Ca2Zr3O8(110) surface [C2/m], terminated by O over O and Ca
functional: r2SCAN meta-GGA
energy of occupied surface states above the valence band maximum: 0.34 eV
isotropic surface stress f (tensile positive): 0.3 N/m

Fe2AlB2 [Cmmm], neutral B vacancy, B-rich
functional: r2SCAN meta-GGA
E_form: 0.97 eV